According to r²SCAN, a neutral Fr vacancy defect in cubic Fr₂NaInBr₆ in #225 (30-atom cell, from the pure elements) has an energy of formation of 5.55 eV.
According to r²SCAN, neutral Sc on the Rh site in cubic ScRhCoIn in #216 (32-atom cell, from the pure elements) has an energy of formation of 1.68 eV.
According to HSE, a neutral Sc vacancy defect (site 2 of 2) in orthorhombic Sc₃Te₄ in #55 (28-atom cell, Sc-rich) (remark: doubtful: it includes the strain energy of another functional's geometry) has an energy of formation of 1.82 eV.
According to optB88-vdW, a neutral O vacancy defect (site 1 of 2) in monoclinic LiRuO₃ in #12 (30-atom cell, from the pure elements) (remark: doubtful: it includes the strain energy of another functional's geometry) has an energy of formation of 3.38 eV.
According to r²SCAN, a neutral Al vacancy defect in rhombohedral Sc₄Ag₂ZnAl in #166 (32-atom cell, from the pure elements) has an energy of formation of 1.99 eV.
According to MACE-MPA-0 (machine-learned potential), a neutral Ba vacancy defect (12-fold site) in rhombohedral Ba₂CaAu in #160 (28-atom cell, from the pure elements) has an energy of formation of 0.66 eV.
According to LDA, a neutral La vacancy defect in rhombohedral La₂ZnPtO₆ in #148 (30-atom cell, from the pure elements) (remark: doubtful: it includes the strain energy of another functional's geometry) has an energy of formation of 11.23 eV.
At the MACE-MPA-0 (machine-learned potential) level, a neutral Ge interstitial in monoclinic Cd₄GeSiO₈ in #10 (28-atom cell, from the pure elements) shows an energy of formation of 3.92 eV.
At the r²SCAN level, neutral O in an interstitial position in monoclinic Na₂AcBiSe₄ in #10 (32-atom cell, from the pure elements) shows an energy of formation of -0.95 eV.
At the r²SCAN level, a neutral Au vacancy defect in orthorhombic AuCu₃ in #47 (32-atom cell, Au-rich) shows an energy of formation of 1.20 eV.
According to GGA-PBEsol, a neutral F interstitial in K3ZnF6 in I4/m (30-atom cell, from the pure elements) has an energy of formation of 0.27 eV.
At the PET-OMAD-S (machine-learned potential) level, a neutral Si vacancy (6-fold site) in Y2Au2Si3 in P21/m (28-atom cell, from the pure elements) shows an energy of formation of 0.92 eV.
According to r²SCAN, a neutral Y-on-In antisite in YScAgIn in F-43m (32-atom cell, from the pure elements) has an energy of formation of 3.09 eV.
At the GGA-PBEsol level, neutral H in an interstitial position in triclinic Ga₃AlAs₂Sb₂ in #1 (32-atom cell, from the pure elements) shows an energy of formation of 1.18 eV.
At the r²SCAN level, a neutral Se vacancy defect in triclinic ScSeS in #2 (36-atom cell, from the pure elements) shows an energy of formation of 0.15 eV.
At the r²SCAN level, a neutral Te vacancy defect in cubic Ir₂AuTe₄ in #227 (56-atom cell, from the pure elements) shows an energy of formation of 2.81 eV.